Computed values

Crystal, Symmetry, Case, Theory, Remark, Result
gas-phase reaction Pt(dmp)2 → Pt(dmp) + dmp, -, dmp: 3-dimethylaminopropyl, a collision-limit estimate on r2SCAN-D4//PBE0-D3(BJ), not checked against measurements, upper limit of log10 k∞ (k∞ in s⁻¹) at 200 °C -20.6; upper limit of log10 k∞ (k∞ in s⁻¹) at 300 °C -13.0; upper limit of log10 k∞ (k∞ in s⁻¹) at 400 °C -7.6
BCl3 + bare TiN(111) (Ti-terminated) system, -, "coverage 1.08 × 10¹⁴ cm⁻², molecular state", rev-vdW-DF2, "at best metastable, as a reacted form is lower in r2SCAN+rVV10", shortest Cl_ads–Ti_surf bond distance 2.49 Å
amorphous In-Ga oxide (In:Ga = 1:2), -, "O atom (neighbours Ga at 1.83 Å (which has 4 O), In at 2.05 Å (5 O), In at 2.14 Å (6 O); 2.39 Å from the defect) at an O vacancy holding two H (charge 0; as two H on metals; the missing O was bonded to 4 Ga; nearest metals Ga at 1.6 Å, Ga at 2.1 Å, Ga at 2.3 Å, Ga at 2.3 Å and Ga at 3.2 Å)", HSE06 on r2SCAN geometries, such values missed their lab check; a learned potential made the glass, C_Q(¹⁷O) 5.55 MHz; η (EFG) 0.42
elemental silicon-I, -, "interstitial Ti (Ti(i)), charge +2, spin 1, about C3v symmetry, nucleus: Si with 4 Si at 2.35 to 2.36 Å, 5.95 Å from the atom with the most spin, mean of 3 alike", HSE, the isotropic part lacks core polarization, Si-29 contact hyperfine constant -3.24 MHz; axial spin-dipolar term b of the ²⁹Si A-tensor (A∥ = a_iso + 2b) -0.20 MHz
monoclinic zirconium(IV) oxide, -, "H–F complex (H(i)–F(O)), charge +1, spin 1/2, on the O site with 3 Zr at a mean 2.09 Å, about C1 symmetry, nucleus: Zr with 7 O at 2.07 to 2.31 Å, 3.31 Å from the atom with the most spin", r2SCAN on HSE06 geometries, not checked against measurements; this charge is never the stable one, ⁹¹Zr quadrupole coupling constant C_Q -21.4 MHz
In2O3 in the amorphous state, -, "H atom (of a hydroxyl; nearest O at 0.989 and 1.69 Å; its O has In at 2.20 Å (which has 6 O), In at 2.21 Å (5 O), In at 2.36 Å (5 O)) at interstitial H (charge -1; as a hydroxyl; nearest metals In at 2.2 Å, In at 2.4 Å, In at 2.5 Å, In at 3.0 Å and In at 3.4 Å)", HSE06 on r2SCAN geometries, "such values missed their lab check, which had only other elements; a learned potential made the glass; it may ionize in a larger cell; metals trap two of the electrons, and in HSE06 such forms are almost never as stable as charge +1", ²H quadrupole coupling constant C_Q 0.225 MHz; η (EFG) 0.06
the gas-phase reaction SiHMe(OEt)2 → SiHMe(OH)(OEt) + C2H4, -, -, PBE0-D3(BJ), -, "size of the imaginary frequency along the reaction coordinate at the transition state 1893 cm⁻¹; interatomic distance between carbon and hydrogen in the transition state, for the bond that breaks 1.346 Å; interatomic distance between oxygen and carbon in the transition state, for the bond that breaks 1.967 Å; forming O-H bond length in the transition state 1.319 Å"
(111) fcc Rh / (010) C2/m CuAl heterojunction, -, "stacking from bottom to top, 11:1 coincidence cell, strain ≤ 2.4%, close-packed rows rotated by 5° from one crystal to the next", GGA-PBEsol, the same calculation in r2SCAN missed its lab check; an idealized interface; a lower structure may exist, work of adhesion between the lower Rh and the upper CuAl 4.37 J/m2
180° domain wall on (100) in polar orthorhombic (Pca21) Hf0.5Zr0.5O2, -, "with the tetragonal pattern kept and the polar layers shifted by half a cell, cations ordered in planes that alternate along c, at -3% biaxial strain across the polar axis", r2SCAN+rVV10, not checked against measurements, "calculated energy gap (of a single domain, on the supercell's k-mesh) 4.48 eV; calculated energy gap (with the walls, on the supercell's k-mesh) 4.42 eV; valence band maximum referenced to the monodomain VBM 0.04 eV; ΔE_c relative to a single domain -0.02 eV"
gas-phase dissociation CH2C≡CH → C2H + CH2, -, parent molecule: propargyl radical, r2SCAN-D4//ωB97X-D3(BJ), not checked against measurements, D_0 6.26 eV
cubic columbium, "Im-3m, #229", "sheared along [1-11] on (110), cell otherwise free to relax", r²SCAN, -, G (small strain) 23.8 GPa
gas-phase dissociative electron attachment e⁻ + SiH3(vinyl) → SiH2(vinyl)⁻ + H, -, -, CCSD(T)//ωB97X-D3(BJ), not checked against measurements, thermochemical threshold at 0 K 2.52 eV